1. tetragonal MgIn2Se4(101) slab (space group I-42m, #121), film thickness 10.3 Å: r2SCAN+SOC (remark: doubtful: it includes the strain energy of another functional's geometry) surface energy per unit area 0.5 J m-2
2. NiCu2Al2, (010)-oriented slab, ~7 Å slab cut parallel to the {001} planes of the tetragonal parent structure: HSE06 hybrid DFT electron work function 4.4 eV
3. monoclinic TiMo3S5Se3 (space group Cm, #8), Sb_Se (site 2 of 3), site fraction 1/6: OFR2 density of states N(E) averaged over approximately E_F ± 0.4 eV 0.517 states/eV per atom
4. monoclinic SnPtO4 (space group P2/m, #10), vanadium atom occupying a tin lattice site, site fraction 1/4: B3LYP computed maximum gap around the Fermi energy 2.095 eV, computed gap between the highest occupied and lowest unoccupied levels 2.095 eV, total spin magnetic moment of the cell 1 μB, largest atomic spin magnetic moment 0.897 μB
5. Sc4STe5 (space group C2/m), (010) surface, 7.8 Å film: HSE06 hybrid DFT computed band gap 0.8 eV
6. Mn2Ga2Sn (space group P-3m1), (10-10) surface, 11.3 Å film: DFT-LDA electron work function 4.2 eV
7. tetragonal MgGa2SiN4(100) slab (space group I-42m, #121), film thickness 11.4 Å: DFT-LDA computed band gap 0.2 eV
8. tetragonal Zr2Pd9Ge (space group P4/mmm, #123): HSE12s density of states N(E) averaged over approximately E_F ± 0.4 eV 0.179 states/eV per atom
9. tetragonal HfNi2Si2 (space group I4/mmm, #139), Sb_Hf, site fraction 1/5: r2SCAN meta-GGA unit cell dimension a 3.782 Å, c-axis length 9.558 Å, mean dopant-site bond length (CN = 16) 2.998 Å, relative change in volume per atom 2.438 %
10. hexagonal Nb2NiAl3 (space group P6_3/mmc, #194), neutral Al_Nb, 36-atom cell, chemical potentials of the pure elements: r2SCAN+rVV10 (remark: doubtful: it includes the strain energy of another functional's geometry) defect formation energy 1.6 eV
11. rhombohedral Ru3Co2Ni2(0001) slab (space group R-3m, #166), film thickness 14.3 Å: r2SCAN meta-GGA density of states N(E) averaged over approximately E_F ± 0.2 eV 1.096 states/eV per atom, spin polarization near the Fermi level -2.04 %, largest atomic spin magnetic moment 1.989 μB
12. Hf2TiSe4Te2 (space group Cm), sheet, 1 layer: r2SCAN+D3(BJ) average nearest-neighbor distance 2.655 Å, distance between the outermost atomic planes 3.398 Å, unit cell dimension a 3.758 Å, b-axis lattice constant 19.58 Å